Simulation summary

HfTi3Ge [I4/mmm] by DFT (PBE) => mass per unit volume 7.39 g/cm^3, signed distance to the hull of all other phases (positive above) 2 meV atom⁻¹, crystal binding energy relative to isolated atoms 5.58 eV atom⁻¹, total DOS at the Fermi energy 1.02 per eV per atom
La2Mn2I [P4/mbm] by DFT (PBE) => mass per unit volume 6.53 g/cm^3, signed distance to the hull of all other phases (positive above) 490 meV atom⁻¹, crystal binding energy relative to isolated atoms 3.46 eV atom⁻¹, total DOS at the Fermi energy 1.17 per eV per atom
TiTe2 [P42/mnm] by r2SCAN meta-GGA => mass per unit volume 5.85 g/cm^3, signed distance to the hull of all other phases (positive above) 132 meV atom⁻¹, crystal binding energy relative to isolated atoms 3.77 eV atom⁻¹, total DOS at the Fermi energy 0.24 per eV per atom; vs experimental value: TiTe2 (P-3m1): cohesive energy 3.84 eV per atom (heats of formation); TiTe2 (hexagonal, P-3m1): density 6.34 g/cm³
Li3Sr2CrN4 [C2/c] by r2SCAN meta-GGA => mass per unit volume 4.04 g/cm^3, signed distance to the hull of all other phases (positive above) 14 meV atom⁻¹, crystal binding energy relative to isolated atoms 3.96 eV atom⁻¹
Ag2Ta4O11 [Cm] by r2SCAN meta-GGA => mass per unit volume 8.37 g/cm^3, signed distance to the hull of all other phases (positive above) 30 meV atom⁻¹, crystal binding energy relative to isolated atoms 6.62 eV atom⁻¹
LiNb2O4 [Pnnm] by DFT (PBE) => mass per unit volume 5.30 g/cm^3, crystal binding energy relative to isolated atoms 6.40 eV atom⁻¹, total DOS at the Fermi energy 0.51 per eV per atom
Cs2AgCrCl6 double perovskite [Fm-3m] by r2SCAN+U+rVV10 => mass per unit volume 4.06 g/cm^3, signed distance to the hull of all other phases (positive above) -15 meV atom⁻¹
YCrSbO6 [C2] by r2SCAN+U => mass per unit volume 5.41 g/cm^3, signed distance to the hull of all other phases (positive above) 42 meV atom⁻¹